Q: What does transition-state theory on r2SCAN+rVV10 give for WF6 adsorbed on a full inhibitor layer of butanethiol (bound by BuSH → C4H9S* + ½ H2; 6.1 per nm²) on bare tungsten(110) (1.48 nm² surface unit cell, gas-phase pressure of 10 Pa) (remark: not checked against measurements; the adsorbed precursor is ionized, so this holds only at about one per cell; with estimated vibrations)?
A: The log10 θeq of the intact molecule at 400 °C, neglecting reactions is -5.7.

Q: What does transition-state theory on optB88-vdW//r2SCAN+rVV10 give for (cyclopentadienyl)tris(dimethylamido)hafnium adsorbed on a full inhibitor layer of (dimethylamino)dimethyl(octyl)silane (bound by SiMe2(nOct)(NMe2) + H* → SiC10H23* + C2H7N; 2.8 per nm²), less one molecule per cell, on a-SiO2 with a surface OH coverage of 4.1 per nm² (1.45 nm² surface unit cell, gas-phase pressure of 10 Pa) (remark: not checked against measurements; a better pose may have been missed; one patch of a glass that a learned potential made; the reference layer relaxed to a lower form; the slab has a lower form; with estimated vibrations)?
A: The log10 θeq of the intact molecule at 250 °C, neglecting reactions is -4.4.

Task: estimate the transition-state theory on r2SCAN+rVV10 result for RuO4 adsorbed on a full inhibitor layer of octylphosphonic acid (bound by OctPO3H2 → PC8H18O3* + ½ H2; 5.4 per nm²), less one molecule per cell, on bare copper(111) (1.48 nm² surface unit cell, gas-phase pressure of 10 Pa) (remark: not checked against measurements; it binds more strongly between the inhibitors; the reference layer relaxed to a lower form; with estimated vibrations).
Answer: log10 θeq of the intact molecule at 250 °C, neglecting reactions -6.3

Q: What does transition-state theory on r2SCAN+rVV10 give for tricarbonyl(trimethylenemethane)ruthenium adsorbed on a full inhibitor layer of 1,3-diisopropylimidazol-2-ylidene (bound by IiPr → C9H15N2* + ½ H2; 1.7 per nm²) on TiN (100), bare (1.78 nm² surface unit cell, gas-phase pressure of 10 Pa) (remark: not checked against measurements; its electronic state is in doubt; with estimated vibrations)?
A: The log10 θeq of the intact molecule at 250 °C, neglecting reactions is -6.8.

Task: estimate the transition-state theory on ωB97M-V//r2SCAN+rVV10 result for trimethylindium adsorbed on a full inhibitor layer of aniline (bound by aniline + OH* → C6H6N* + H2O; 4.2 per nm²) on a-HfO2 with a surface OH coverage of 6.7 per nm² (1.19 nm² surface unit cell, gas-phase pressure of 10 Pa) (remark: not checked against measurements; one patch of a glass that a learned potential made; with estimated vibrations).
Answer: log10 θeq of the intact molecule at 250 °C, neglecting reactions -6.2